Calculated properties

## GeC5 (space group P3m1, no. 156), (11-20) surface, slab thickness = 6.9 Å
r²SCAN results
surface energy per unit area: 1.28 J/m^2

## hexagonal NiSe (space group P63/mmc), (10-10) surface, 12.6 Å film
r²SCAN results
surface energy per unit area: 0.53 J/m^2

## rock salt vanadium monocarbide, (001) surface, slab thickness = 12.5 Å
PBEsol results
remark: doubtful: it includes the strain energy of another functional's geometry
surface energy per unit area: 1.51 J/m^2
measured: VC (Fm-3m): mean surface energy = 1.35 J/m²

## zinc metatitanate (space group Pna21, no. 33), (010) surface, slab thickness = 5.1 Å
MACE-MPA-0 (machine-learned potential) results
surface energy per unit area: 0.93 J/m^2

## TaNbAsP (space group Imm2), (010) surface, 10.2 Å film
PBEsol results
surface energy per unit area: 2.80 J/m^2

## calcium tin oxide (space group R-3, no. 148), (0001) surface, slab thickness = 5.1 Å
PBEsol results
surface energy per unit area: 0.82 J/m^2

## MgO (space group Fm-3m), (001) surface, 10.5 Å film
rSCAN results
remark: doubtful: it includes the strain energy of another functional's geometry
surface energy per unit area: 1.11 J/m^2
measured: surface energy = 1.2 J/m² (rock-salt, (001) face)

## NbZrP (space group Pnma, no. 62), (001) surface, slab thickness = 12.4 Å
SevenNet-0 (machine-learned potential) results
surface energy per unit area: 1.99 J/m^2

## half-Heusler BiCoZr, (110) surface, slab thickness = 10.9 Å
PBE results
remark: doubtful: it includes the strain energy of another functional's geometry
surface energy per unit area: 1.43 J/m^2

## nantokite (cuprous chloride), (110) surface, slab thickness = 9.6 Å
PET-MAD-S 1.6 (machine-learned potential) results
surface energy per unit area: 0.06 J/m^2

## Si2CGe (space group R3m, no. 160), (11-20) surface, slab thickness = 5.3 Å
PBE results
surface energy per unit area: 1.18 J/m^2

## GaIn2Sb2As (space group Cm, no. 8), (010) surface, slab thickness = 6.7 Å
r²SCAN results
remark: doubtful: it includes the strain energy of another functional's geometry
surface energy per unit area: 0.53 J/m^2

## α-zirconium, (10-10) surface, slab thickness = 8.3 Å
PBE results
remark: doubtful: it includes the strain energy of another functional's geometry
surface energy per unit area: 1.77 J/m^2
measured: Zr (α (hcp), P63/mmc): mean surface energy = 1.9 J/m²

## Bi2Li9Sb (space group Immm, no. 71), (001) surface, slab thickness = 21.0 Å
PET-MAD-S 1.6 (machine-learned potential) results
surface energy per unit area: 0.60 J/m^2

## In2NP (space group P3m1, no. 156), (11-20) surface, slab thickness = 3.9 Å
MACE-MPA-0+D3(BJ) (machine-learned potential) results
surface energy per unit area: 0.69 J/m^2

## PtTiSi (space group F-43m, no. 216), (110) surface, slab thickness = 10.4 Å
revTPSS results
remark: doubtful: it includes the strain energy of another functional's geometry
surface energy per unit area: 2.26 J/m^2

## PtNi3 (space group C2/m), (100) surface, 4.2 Å film
EAM (force field) results
surface energy per unit area: 2.27 J/m^2

## tetragonal barium peroxide, (001) surface, slab thickness = 10.4 Å
PET-MAD-S 1.6 (machine-learned potential) results
surface energy per unit area: 0.35 J/m^2

## MgSnN2 (space group R3m), (11-20) surface, 5.1 Å film
SevenNet-l3i5 (machine-learned potential) results
surface energy per unit area: 1.32 J/m^2

## NiFeB2 (space group Pmn21, no. 31), (010) surface, slab thickness = 15.3 Å
PBE results
remark: doubtful: it includes the strain energy of another functional's geometry
surface energy per unit area: 2.39 J/m^2

## CsRbTiF6 (space group P3m1), (11-20) surface, 6.0 Å film
PET-MAD-S 1.6+D3(BJ) (machine-learned potential) results
surface energy per unit area: 0.43 J/m^2

## rock salt tantalum monocarbide, (001) surface, slab thickness = 8.9 Å
r²SCAN results
surface energy per unit area: 1.64 J/m^2
measured: TaC (phase not stated): mean surface energy = 1.29 J/m² (1373 K)

## MoCrCN (space group P3m1, no. 156), (11-20) surface, slab thickness = 4.2 Å
PET-OMat-S (machine-learned potential) results
surface energy per unit area: 2.36 J/m^2

## Co2HfSi (space group P4/mmm, no. 123), (110) surface, slab thickness = 7.9 Å
PBEsol results
surface energy per unit area: 1.82 J/m^2